First-principles data

Formula & Symmetry & System & Theory & Remark & Result \\
\hline
InGaZnO$_4$ (amorphous, low density, 5.53 g/cm³) & - & Zn atom (bonded to 5 O; to 4 O without the defect; 2.89 Å from the defect) at interstitial H (charge +1; as a hydroxyl; nearest metals Zn at 2.5 Å, In at 2.6 Å, Zn at 2.6 Å, Ga at 2.7 Å and Zn at 2.9 Å) & DFT-r2SCAN & such values missed their lab check; a learned potential made the glass; the structure isn't a minimum in HSE06; includes a lasting rearrangement of the glass; the sign means little, as η is near 1 & electric quadrupole interaction constant C_Q(⁶⁷Zn) -19.6 MHz; EFG asymmetry parameter η 0.91 \\
monoclinic HfO$_2$ & P2$_1$/c, #14 & diffusion of the F$_{O}$-V$_{O}$ complex, path: the lowest for long-range travel within one plane, charge +1 & DFT-r2SCAN & a rival form or path lies close; it may have changed its form; not checked against measurements & migration barrier E$_m$ (ε$_{biaxial}$ = +2%, (001) plane) 2.888 eV \\
amorphous SiO$_2$ surface with a coverage of 4.1 OH/nm² & - & etch step (*O)2SiCl2 + HCl(g) + H2O(g) → (*O)SiCl3 + *OH + H2O(g) (HCl breaking the Si-O back bond, with H2O as the proton's relay; once the site has reacted with 1 HCl), Si center, neighbors before reaction O (1.60 Å), O (1.61 Å), Cl (2.02 Å) and Cl (2.04 Å), scission of the 1.61 Å bond, 1.45 nm² cell & rev-vdW-DF2//r2SCAN+rVV10 & not checked against measurements; one patch of a glass that a learned potential made; one site of one small amorphous model; the surface is metastable, as it has a lower form & energy change on co-adsorbing the two unreacted molecules (negative means bound) -1.22 eV; ΣE(isolated products) − ΣE(isolated reactants) -0.17 eV; energy of reaction from infinitely separated reactants to surface-bound products prior to desorption -0.70 eV; E$_{des}$ of the gaseous product 0.53 eV \\
atomic H adsorbed on Ru(0001) precovered with 2.5 acac per nm² & - & 1.59 nm² cell, acac: acetylacetonate & rev-vdW-DF2 & this method missed its lab check on clean surfaces & formation energy relative to H$_2$(g) -0.63 eV \\
anatase TiO$_2$ & - & complex formed by aluminum incorporated on the titanium sublattice and nitrogen incorporated on the oxygen sublattice, lowest-energy configuration for each charge state & DFT-HSE06 & an unsure charge correction; the pair may not be bound; not checked against measurements & formation energy change ΔE$_{form}$ at the VBM for defect charge -2 and a +1.5% hydrostatic change in cell volume 5 meV; ΔE$_{form}$ (+2% biaxial strain, (001) plane, q = -2, E$_F$ at VBM) -252 meV; ΔE$_{form}$ (+1% strain, uniaxial stress ∥ [100], q = -2, E$_F$ at VBM, most stable orientation) -66 meV \\
Si & - & complex formed by nitrogen at a substitutional site and tin at a substitutional site, charge +1, C3v symmetry, local vibrational mode: the only one, 2-fold degenerate & DFT-r2SCAN & may depend on the cell's size and k-points & fractional contribution of the defect's nitrogen atom to the kinetic energy of the mode 0.28; largest single-atom fractional contribution to the mode kinetic energy among the 3 Si neighbors 1.96 Å away from the N of the defect 0.04; 2nd largest fractional contribution to the mode kinetic energy among the 3 Si neighbours 1.96 Å away from the N of the defect 0.04; 3rd highest kinetic energy distribution (KED) fraction among the 3 silicon atoms 1.96 Å from the defect's nitrogen 0.03 \\